crystal & system & method & result \\
\hline
gaseous WSCl3 & name: trichlorosulfidotungsten & ωB97M-V//ωB97X-D3(BJ) & W 5d share of the extra electron's orbital in the relaxed anion 64 %; Cl 3p share of the extra electron's orbital in the relaxed anion 19 %; S 3p share of the extra electron's orbital in the relaxed anion 12 %; share of the extra electron's orbital in the relaxed anion that lies outside the free atoms' occupied shells 4 %; root-mean-square radius of the extra electron's orbital in the relaxed anion 1.8 Å \\
gaseous WF5 & name: tungsten pentafluoride & ωB97M-V//ωB97X-D3(BJ) & W 5d share of the extra electron's orbital in the relaxed anion 72 %; F 2p share of the extra electron's orbital in the relaxed anion 23 %; share of the extra electron's orbital in the relaxed anion that lies outside the free atoms' occupied shells 5 %; root-mean-square radius of the extra electron's orbital in the relaxed anion 1.3 Å \\
gaseous WCl2Br & name: bromodichlorotungsten & ωB97M-V//ωB97X-D3(BJ) & W 5d share of the extra electron's orbital in the relaxed anion 64 %; Cl 3p share of the extra electron's orbital in the relaxed anion 14 %; Br 4p share of the extra electron's orbital in the relaxed anion 11 %; W 6s share of the extra electron's orbital in the relaxed anion 6 %; share of the extra electron's orbital in the relaxed anion that lies outside the free atoms' occupied shells 4 %; root-mean-square radius of the extra electron's orbital in the relaxed anion 1.8 Å \\
gaseous WF5(NEt2) & name: (diethylamido)pentafluorotungsten & ωB97M-V//ωB97X-D3(BJ) & W 5d share of the extra electron's orbital in the relaxed anion 70 %; F 2p share of the extra electron's orbital in the relaxed anion 21 %; share of the extra electron's orbital in the relaxed anion that lies outside the free atoms' occupied shells 6 %; root-mean-square radius of the extra electron's orbital in the relaxed anion 1.4 Å \\